Simulation summary

neodymium iron oxide (Nd3FeO6) in No. 36 by r²SCAN+U → local magnetic moment on Fe excluding 4f moments 3.74 μB